Calculated properties

When C10H4N2S2 [P-1] (+1% biaxial strain in the (010) plane) is calculated with DD-r²SCANH, the calculated bandgap energy is 3.8 eV.